Formula  Symmetry  Method  ΔH_f [eV atom⁻¹]
monoclinic AgCu₅Ba₄  C2/m  DFT (r2SCAN)  0.0